First-principles data

(001)-oriented Ba2CoCu2O2S2 surface (I4/mmm, tetragonal), a half-occupied layer of Cu termination above S by DFT (r2SCAN) -> on-site magnetic moment μ of the outermost Co atoms 2.37 Bohr magnetons
(010)-oriented C6H12ClCuNO5 surface (Cc, monoclinic), H termination above Cl, O, CuCH2, H, OH, N, O, C, C and C2H2 by r2SCAN+rVV10 -> on-site magnetic moment μ of the outermost Cu atoms 0.65 Bohr magnetons
Sc2VIr5B2 (scandium vanadium iridium boride) (P4/mbm, tetragonal), (110) slab, a half-occupied layer of V termination above ScIr2 by DFT (r2SCAN) -> on-site magnetic moment μ of the outermost V atoms 1.99 Bohr magnetons
Fe5O8 (C2/m), (111) surface, ending in O over Fe2O2, O and Fe by DFT (r2SCAN) -> on-site magnetic moment μ of the outermost Fe atoms 3.51 Bohr magnetons
NaGdO2 (I41/amd), (100) surface, ending in NaGdO2 over NaGdO2 by DFT (r2SCAN) -> on-site magnetic moment μ of the outermost Gd atoms 6.82 Bohr magnetons
Sc2Mn3Ru (C2/m), (20-1) surface, ending in half a plane of Mn over Sc by DFT (r2SCAN) -> on-site magnetic moment μ of the outermost Mn atoms 4.02 Bohr magnetons
(01-12)-oriented B2GeMnO6 surface (R-3, rhombohedral), B termination above O by r2SCAN+U -> on-site magnetic moment μ of the outermost Mn atoms 4.21 Bohr magnetons
Fe4AgAl5 (P4/mmm), (101) surface, ending in Fe over Al by DFT (r2SCAN) -> on-site magnetic moment μ of the outermost Fe atoms 2.86 Bohr magnetons
BaMnBiF (barium manganese bismuth fluoride) (P4/nmm, tetragonal), (101) slab, Ba termination above MnF by r2SCAN+rVV10 -> on-site magnetic moment μ of the outermost Mn atoms 4.29 Bohr magnetons
(001)-oriented pseudobrookite Fe2O5Ti surface, Fe termination above O by r2SCAN+U -> on-site magnetic moment μ of the outermost Fe atoms 3.69 Bohr magnetons
Ni3Ir2 (R-3m), (01-15) surface, ending in Ni3Ir2 over Ni3Ir2 by DFT (r2SCAN) -> on-site magnetic moment μ of the outermost Ni atoms 0.93 Bohr magnetons, on-site magnetic moment μ of the outermost Ir atoms 0.44 Bohr magnetons
(01-1)-oriented C18H10Cl8CuF4N2S2 surface (P-1, triclinic), H termination above Cl by r2SCAN+rVV10 -> on-site magnetic moment μ of the outermost Cu atoms 0.58 Bohr magnetons
(110)-oriented Heusler Fe2SnTi surface, Fe2SnTi termination above Fe2SnTi by DFT (r2SCAN) -> on-site magnetic moment μ of the outermost Fe atoms 2.78 Bohr magnetons
(010)-oriented double perovskite IrLa2NiO6 surface, a half-occupied layer of O termination above a half-occupied layer of O and La by DFT (r2SCAN) -> on-site magnetic moment μ of the outermost Ni atoms 1.40 Bohr magnetons, on-site magnetic moment μ of the outermost Ir atoms 0.69 Bohr magnetons
(010)-oriented intermetallic FePd5 surface (Cmmm, orthorhombic), 2 Pd termination above FePd by DFT (r2SCAN) -> on-site magnetic moment μ of the outermost Pd atoms 0.33 Bohr magnetons, on-site magnetic moment μ of the outermost Fe atoms 3.59 Bohr magnetons
(001)-oriented intermetallic EuPdIn2 surface (Cmcm, orthorhombic), In termination above EuPd by DFT (r2SCAN) -> on-site magnetic moment μ of the outermost Eu atoms 6.82 Bohr magnetons